{"formula": "FeAl(BO₃)₂", "sg": "R-3", "xc": "r2SCAN+U", "bulk modulus [GPa]": 211}